First-principles data

When the aqueous equilibrium [In(H2O)6]³⁺ + C4H4O6²⁻ ⇌ [In(C4H4O6)(H2O)4]⁺ + 2 H2O (ligand, in any protonation state: L-tartrate) is calculated with ωB97M-V/SMD//B3LYP-D4 with 12 explicit outer waters (remark: this method missed its lab check; the method's mean absolute error on like measurements is 1.8 log units), the binding constant expressed as log10 K at 25 °C is 3.8 and the standard molar Gibbs energy of reaction at 25 °C is -21.7 kJ/mol.
When aqueous complex formation ([Ni(H<sub>2</sub>O)<sub>6</sub>]^2+ + C<sub>4</sub>H<sub>2</sub>O<sub>4</sub>^2- = [Ni(C<sub>4</sub>H<sub>2</sub>O<sub>4</sub>)(H<sub>2</sub>O)<sub>5</sub>] + H<sub>2</sub>O) (ligand, in any protonation state: maleate) is calculated with PBE0-D3(BJ)/SMD//B3LYP-D4 with 12 explicit outer waters (remark: the same calculation in ωB97M-V/SMD missed its lab check; the method's mean absolute error on like measurements is 2.2 log units), the binding constant expressed as log10 K at 25 °C is 7.8.
When the aqueous ligand exchange [In(H<sub>2</sub>O)<sub>6</sub>]³⁺ + C<sub>3</sub>H<sub>2</sub>O<sub>4</sub>²⁻ → [In(C<sub>3</sub>H<sub>2</sub>O<sub>4</sub>)(H<sub>2</sub>O)<sub>4</sub>]⁺ + 2 H<sub>2</sub>O (ligand, in any protonation state: malonate) is calculated with DLPNO-CCSD(T)/CBS//B3LYP-D4 plus ωB97M-V/SMD solvation with no outer waters (remark: the same calculation in ωB97M-V/SMD missed its lab check; the method's mean absolute error on like measurements is 9.5 log units), the binding constant expressed as log10 K at 25 °C is 23.4.
We ran DLPNO-CCSD(T)/CBS//B3LYP-D4 plus ωB97M-V/SMD solvation with no outer waters on [Bi(H<sub>2</sub>O)<sub>8</sub>]³⁺(aq) + NH<sub>3</sub>(aq) ⇌ [Bi(NH<sub>3</sub>)(H<sub>2</sub>O)<sub>7</sub>]³⁺(aq) + H<sub>2</sub>O (remark: the same calculation in ωB97M-V/SMD missed its lab check; the method's mean absolute error on like measurements is 9.5 log units) and found that its binding constant expressed as log10 K at 25 °C is 4.9.
We ran ωB97M-V/SMD//B3LYP-D4 with 12 explicit outer waters plus a DLPNO-CCSD(T) correction found without them on the aqueous equilibrium [Ga(H2O)6]³⁺ + C4H4O5²⁻ ⇌ [Ga(C4H4O5)(H2O)3]⁺ + 3 H2O (ligand, in any protonation state: L-malate) (remark: the same calculation in ωB97M-V/SMD missed its lab check; the method's mean absolute error on like measurements is 2.3 log units) and found that its binding constant expressed as log10 K at 25 °C is 11.4.
We ran PBE0-D3(BJ)/SMD//B3LYP-D4 with no outer waters on [Co(H<sub>2</sub>O)<sub>6</sub>]³⁺(aq) + C<sub>6</sub>H<sub>5</sub>N<sub>3</sub>(aq) ⇌ [Co(C<sub>6</sub>H<sub>5</sub>N<sub>3</sub>)(H<sub>2</sub>O)<sub>5</sub>]³⁺(aq) + H<sub>2</sub>O (ligand, in any protonation state: benzotriazole) (remark: the same calculation in ωB97M-V/SMD missed its lab check; the method's mean absolute error on like measurements is 8.8 log units) and found that its binding constant expressed as log10 K at 25 °C is 6.5.
We ran DLPNO-CCSD(T)/CBS//B3LYP-D4 plus ωB97M-V/SMD solvation with no outer waters on the aqueous reaction of [Cu(C<sub>2</sub>H<sub>3</sub>N<sub>3</sub>)(H<sub>2</sub>O)<sub>2</sub>]⁺ with C<sub>2</sub>H<sub>3</sub>N<sub>3</sub> to form [Cu(C<sub>2</sub>H<sub>3</sub>N<sub>3</sub>)<sub>2</sub>]⁺ and 2 H<sub>2</sub>O (ligand, in any protonation state: 1,2,4-triazole) (remark: the same calculation in ωB97M-V/SMD missed its lab check; the method's mean absolute error on like measurements is 9.5 log units) and found that its binding constant expressed as log10 K at 25 °C is 6.8.
When the aqueous equilibrium [CoCl5(H2O)]²⁻ + Cl⁻ ⇌ [CoCl6]³⁻ + H2O is calculated with r2SCAN-D4/SMD//B3LYP-D4 with 12 explicit outer waters (remark: the same calculation in ωB97M-V/SMD missed its lab check; the method's mean absolute error on like measurements is 1.9 log units; a species may have a lower form; a closed shell was kept, though an open one is lower; a species often fell apart among outer waters), the binding constant expressed as log10 K at 25 °C is -8.5.
When the aqueous equilibrium [AuCl(H2O)3]²⁺ + Cl⁻ ⇌ [AuCl2(H2O)2]⁺ + H2O is calculated with r2SCAN-D4/SMD//B3LYP-D4 with no outer waters (remark: the same calculation in ωB97M-V/SMD missed its lab check; the method's mean absolute error on like measurements is 8.8 log units), the binding constant expressed as log10 K at 25 °C is 26.1.
When [VOF<sub>2</sub>(H<sub>2</sub>O)<sub>3</sub>](aq) + F⁻(aq) ⇌ [VOF<sub>3</sub>(H<sub>2</sub>O)]⁻(aq) + 2 H<sub>2</sub>O is calculated with ωB97M-V/SMD//B3LYP-D4 with no outer waters (remark: this method missed its lab check; the method's mean absolute error on like measurements is 8.1 log units), the binding constant expressed as log10 K at 25 °C is 17.5 and the standard molar Gibbs energy of reaction at 25 °C is -99.8 kJ/mol.
When the reaction [BiCl(H<sub>2</sub>O)<sub>7</sub>]²⁺(aq) + Cl⁻(aq) ⇌ [BiCl<sub>2</sub>(H<sub>2</sub>O)<sub>6</sub>]⁺(aq) + H<sub>2</sub>O is calculated with PBE0-D3(BJ)/SMD//B3LYP-D4 with 12 explicit outer waters (remark: the same calculation in ωB97M-V/SMD missed its lab check; the method's mean absolute error on like measurements is 2.2 log units), the binding constant expressed as log10 K at 25 °C is -0.4.
We ran r2SCAN-D4/SMD//B3LYP-D4 with no outer waters on the aqueous equilibrium [Cu(H2O)6]²⁺ + C6H4N3⁻ ⇌ [Cu(C6H4N3)(H2O)4]⁺ + 2 H2O (ligand, in any protonation state: benzotriazole) (remark: the same calculation in ωB97M-V/SMD missed its lab check; the method's mean absolute error on like measurements is 8.8 log units) and found that its binding constant expressed as log10 K at 25 °C is 13.4.